Simulation summary

When trigonal AcCuTeO6 (P312) is calculated with N12-SX, the total magnetic moment per atom is 0.2 μB/atom.